According to hybrid DFT (HSE06), TaWAs2 in Imm2 has a volume of 16.5 Å³ per atom. According to rVV10, C16H11ClO in P1 (remark: doubtful) has a mean electron effective mass of 6.22 electron masses. According to LAK, sodium carbide in P-6m2 has a density of states within about 0.2 eV of the Fermi level of 0.652 states/eV per atom and a mean Fermi velocity of 5.059 10⁵ m/s. According to DFT (r2SCAN), Pd6BiAs in R-3m (+1.5% uniaxial deformation along [0001], cell otherwise fixed) has a mean distance to the nearest neighbour of 2.644 Å, a shortest distance from As to its first shell of neighbours of 2.495 Å and a longest distance from As to its first shell of neighbours of 2.719 Å. According to HSE06+D3(BJ), C20H14F4O4 in P-1 has a lowest optical phonon at the zone centre (negative if imaginary) of 29.85 cm⁻¹. According to DFT (r2SCAN), In4SbAs3Ge4S4 in R3m (cell parameters taken from In4SbAs3Sn4S4) has a calculated band gap of 0.00 eV. According to LDA+SOC, Zr4VGe3 in I4/mcm (remark: doubtful: it includes the strain energy of another functional's geometry) has a formation energy of -0.77 eV per atom. At the DFT-LDA level, TaNb2W4Ti in R-3m shows a density of states within about 0.2 eV of the Fermi level of 0.885 states/eV per atom. According to PBEsol+SOC, Li6UO6 in R-3m (+3% uniaxial strain along [1-100]) has a calculated smallest direct gap of 1.808 eV. According to PBEsol+DMFT, MgCoIrSn in F-43m ((110) biaxial strain, ε = -3%) has a largest lasting moment of a d shell in the paramagnet of 0.382 μB, a largest instantaneous moment of a d shell of 1.371 μB and a mass enhancement of the quasiparticles of 1.680. At the DFT (PBEsol) level, beta-zirconium monosilicide in Cmcm (uniaxially strained by +0.75% along [100]) shows a density of states within about 0.2 eV of the Fermi level of 0.268 states/eV per atom, a mean Fermi velocity of 4.863 10⁵ m/s, an energy relative to the unstrained cell of 0.462 meV/atom and a uniaxial stress, positive in tension of 1.262 GPa. At the BEEF-vdW level, MgSc2CSn in P4/mmm shows a formation energy of -0.57 eV per atom. At the DFT (r2SCAN) level, Cu2GaAsSe4 in I-4 shows a volume of 23.1 Å³ per atom. At the DFT (PBEsol) level, Ba2RuZnO6 in Fm-3m (remark: not the ground state; without LO-TO splitting) shows a highest zone-center phonon frequency of 717 cm⁻¹. At the HISS level, CrTa4NbSi6 in P2/m shows a net magnetic moment of 0.25 μB per atom. At the DFT (PBEsol) level, PAsTe3 in P21/m shows a volume of 27.3 Å³ per atom. At the DFT (PBEsol) level, MnFe2CoNi in Fmm2 (uniaxially strained by -1% along [010]) shows a density of states within about 0.2 eV of the Fermi level of 1.217 states/eV per atom, a spin polarisation near the Fermi level of 2.20 %, a largest spin moment on one atom of 2.276 μB, an energy relative to the unstrained cell of 0.481 meV/atom and a uniaxial stress, positive in tension of -1.410 GPa. According to DFT-LDA, Nb5Ag in Cmmm (+1.6% uniaxial strain along [001]) has a density of states within about 0.2 eV of the Fermi level of 0.968 states/eV per atom. At the PET-MAD-S 1.6 (machine-learned potential) level, Pd3Se4 in C2/m (uniaxially strained by -1.5% along [100]) shows an energy relative to the unstrained cell of 0.922 meV/atom and a uniaxial stress, positive in tension of -1.009 GPa. According to OFR2, TiMo3Se5Te3 in Cm ((100) biaxial strain, ε = +2.25%) has a density of states within about 0.4 eV of the Fermi level of 0.410 states/eV per atom. According to DFT (PBEsol), ordered RbTe0.75Se0.25 in Pm ((001) biaxial strain, ε = -3%) has a hole mass (harmonic mean over directions) of 0.547 m_e, an energy relative to the unstrained cell of 6.969 meV/atom and a mean in-plane stress, positive in tension of -1.086 GPa. According to DFT (PBEsol), Ba3SrNb2O9 in P-3m1 (+1.2% uniaxial strain along [11-20]) has a calculated band gap of 3.01 eV. According to DFT (r2SCAN), HgAl4As4Se in R3m (cell parameters taken from HgGa4As4Se) has a hole mass (harmonic mean over directions) of 0.327 m_e. According to MACE-MPA-0 (machine-learned potential), BaCu2Si in Pmmn has a formation energy of -0.26 eV per atom.